DFT results

r2SCAN run on Sr2Pa(SH)S4 (space group Cmc21) finished: elastic stiffness constant C44 = 20.6 GPa, elastic stiffness constant C55 = 24.3 GPa, elastic stiffness constant C66 = 20.3 GPa
r2SCAN+rVV10 run on CaGe3S4 (space group Pm) finished: average QTAIM atomic volume of Ca = 13.2 Å^3, average QTAIM atomic volume of Ge = 17.5 Å^3, average QTAIM atomic volume of S = 24.9 Å^3
r2SCAN+rVV10 shifted to the HSE06 gap run on triclinic NpPbAg2Cl8 (space group P-1) finished: refractive index for 589 nm light polarised at an angle of 27° to the b-axis = 1.93, n (λ = 589 nm, E at 22° to c) = 2.06, refractive index n at 37° from [100] (λ = 589 nm) = 2.13
r2SCAN run on CsInF4·2H2O (space group C2/c) finished: density-of-states mass of conduction electrons = 0.56 m0, effective density of states in the conduction band at 300 K = 1e+19 per cm³, energy separation to the next conduction band = 1.86 eV, hole mass = 9.2 m0, effective hole mass for density of states calculations = 7.2 m0, N_v at 300 K = 4.9e+20 per cm³
r2SCAN+rVV10 run on rhombohedral Tl2ZrB2O6 (space group R-3m) finished: formation energy = -2.48 eV/atom
HSE06 run on triclinic C10H20I2Si2 (space group P-1) finished: calculated E_g = 3.41 eV
r2SCAN run on tetragonal BiZr2Sb2 (space group P4/mbm) finished: unscreened Drude plasma frequency ħω_p = 3.10 eV, smallest principal value of unscreened ħω_p = 2.90 eV, lowest plasmon energy ħω_pl = 16.82 eV, solar absorptance of an opaque sample = 46 %, visible transmittance T_vis at a film thickness of 10 nm = 22 %, width of the hyperbolic region = 0.00 eV
r2SCAN+U run on monoclinic FeTi2O10P2 (space group P21/c) finished: 3d orbital population per Fe atom (occupied states) = 6.1, normalized first moment of the occupied Fe 3d projected density of states about the VBM = -3.37 eV, 3d orbital population per Ti atom (occupied states) = 1.9, normalized first moment of the occupied Ti 3d projected density of states about the VBM = -4.79 eV, 3p orbital population per P atom (occupied states) = 1.0, normalized first moment of the occupied P 3p projected density of states about the VBM = -7.04 eV
r2SCAN+rVV10 run on Cs2AgPuBr6 (space group Fm-3m) finished: cell volume per atom = 35.9 Å^3/atom
r2SCAN run on orthorhombic Sc7CuS5 (space group Cmcm) finished: EFG V_zz (Cu) = -3.37 ×10²¹ V/m², η_Q(Cu) = 0.13, abs(C_Q) for Cu = 17.9 MHz, position of the highest-frequency peak in the copper NQR spectrum = 8.98 MHz
r2SCAN run on Ba2Cd(BO3)2 (space group C2/m) finished: average Ba Bader charge = 1.62 e, average Cd Bader charge = 1.37 e, average B Bader charge = 2.39 e, average O Bader charge = -1.56 e
r2SCAN+rVV10 shifted to the HSE06 gap run on triclinic PuK2Cl6 (space group P-1) finished: real part of the refractive index for E ∥ a at 589 nm = 1.74, n(589 nm, E nearly ⊥ ac) = 1.74, n (λ = 589 nm, E at 29° to c) = 1.79